Computed values

| formula | case | method | remark | Hill bulk modulus [GPa] | Hill shear modulus [GPa] |
|---|---|---|---|---|---|
| polar orthorhombic (Pca21) HfO2 with Sc on 3.12% of the cation sites and Ta on 3.12% of the cation sites | stress-free, one quasi-random Hf30ScTaO64 cell | PBEsol | not checked against measurements | 219 | 113 |
| aluminum- and scandium-doped Pca2_1 ZrO$_{2}$ with the two dopants on 3.12% and 3.12% of the cation sites respectively and 1.56% of the O sites vacant for charge compensation | 0 GPa, Zr$_{30}$AlScO$_{63}$ quasirandom supercell, single configuration | PBEsol | not checked against measurements | 196 | 88 |
| polar orthorhombic (Pca21) ZrO2 with Gd on 6.25% of the cation sites, Ge on 3.12% of the cation sites and compensating vacancies on 1.56% of the O sites | stress-free, one quasi-random Zr29Gd2GeO63 cell | r2SCAN | not checked against measurements | 194 | 86 |
| gadolinium- and titanium-doped Pca2_1 HfO$_{2}$ with the two dopants on 6.25% and 3.12% of the cation sites respectively and 1.56% of the O sites vacant for charge compensation | 0 GPa, Hf$_{29}$Gd$_{2}$TiO$_{63}$ quasirandom supercell, single configuration | PBEsol | not checked against measurements | 212 | 101 |
| lanthanum- and aluminum-doped Pca2_1 ZrO$_{2}$ with the two dopants on 3.12% and 3.12% of the cation sites respectively and 1.56% of the O sites vacant for charge compensation | 0 GPa, Zr$_{30}$LaAlO$_{63}$ quasirandom supercell, single configuration | PBEsol | not checked against measurements | 185 | 95 |
| O-deficient, Mg-doped monoclinic HfO$_{2}$ (P21/c), 6.25% of cation sites holding Mg and 3.12% of O sites empty for charge neutrality | 0 GPa, Hf$_{30}$Mg$_{2}$O$_{62}$ quasirandom supercell, single configuration | r2SCAN+rVV10 | not checked against measurements | 210 | 99 |
| polar o-ZrO$_{2}$ co-doped on the cation sublattice with Y (12.5%) and Nb (12.5%) | 0 GPa, Zr$_{24}$Y$_{4}$Nb$_{4}$O$_{64}$ quasirandom supercell, single configuration | r2SCAN+rVV10 | not checked against measurements | 186 | 100 |
| neodymium-doped Hf$_{0.5}$Zr$_{0.5}$O$_{2}$ in the polar Pca2_1 phase, Nd on 18.8% of cation sites with compensating V_O on 4.69% of O sites | 0 GPa, Hf$_{13}$Zr$_{13}$Nd$_{6}$O$_{61}$ quasirandom supercell, single configuration | r2SCAN+rVV10 | not checked against measurements; the polar phase is strongly distorted | 193 | 84 |